First-principles data

pristine bixbyite-type Y₂O₃(111), surface Y atom (bonded to 5 O, and to O of the adsorbate; 0.8 Å below the adsorbate-free surface's top heavy atom; one of 2 alike) beside reacted MeOH (split into CH3O (on Y) and H (on O)), surface coverage 0.52 nm⁻² by PBEsol ΔSCF on r2SCAN+rVV10 geometries (remark: its lab check passed, but had no case like this; its calibration, in a metal, may not carry over; other products may be lower; less sure for a transition metal in a compound) → core-level Y 3d5/2 binding energy (from the vacuum level of the adsorbate-free surface, calibrated to one measured line) 160.96 eV